Compound  Case  Theory  Remark  Nuclear quadrupole coupling constant C_Q of ¹⁷O [MHz]
low-density amorphous InGaZnO4 (5.24 g/cm³)  O atom (bonded to 1 In and 2 Ga; 3.43 Å from the defect) at an O vacancy holding two H (charge +2; as one H on metal and a hydroxyl; the missing O was bonded to 2 Ga and 1 Zn; nearest metals Ga at 1.8 Å, Zn at 2.0 Å, Ga at 2.7 Å, Zn at 3.1 Å and Zn at 3.6 Å)  LAK on r²SCAN geometries  such values missed their lab check; a learned potential made the glass  5.21
a-InGaZnO (In:Ga:Zn = 2:2:1)  O atom (bonded to 1 In and 2 Ga at 1.84 to 2.22 Å), quenched sample no. 8, free of defects  HSE06 on r²SCAN geometries  such values missed their lab check; a learned potential made the glass  5.77